[r²SCAN+rVV10] amorphous InGaZnO4 with 6.9 OH per nm², reaction O-H* + GaEt3 → O-GaEt2* + C2H6 (first ligand exchange), 1.16 nm² cell (remark: one patch of a glass that a learned potential made): H-C distance at the transition state (a bond that the reaction forms) = 1.35 Å, Ga-O distance at the transition state (a bond that the reaction forms) = 3.04 Å, O-H distance at the transition state (a bond that the reaction breaks) = 1.28 Å, Ga-C distance at the transition state (a bond that the reaction breaks) = 2.26 Å, lower bound on the transition state's imaginary frequency = 1025 cm-1
[HSE06] HfO4Zr in Pc, monoclinic, Hf vacancy (V(Hf)), net spin 1 μB at charge -1 and 0 μB at charge -2 (remark: such energies were too low in their lab check): vertical emission energy if radiative (electron capture at charge -1) = 2.13 eV, vertical photoionization energy (electron release from charge -2) = 5.21 eV